Calculated properties

PdSbO4(010) slab [Cmmm, No. 65], slab: large; the study of adsorption in BEEF-vdW (on RPBE's structures); Bayesian error estimate for the OH adsorption energy (BEEF-vdW): 0.21 eV; Bayesian error estimate for the OOH adsorption energy (BEEF-vdW): 0.34 eV; spread of the binding energy difference between adsorbed OH and OOH across the BEEF-vdW ensemble: 0.16 eV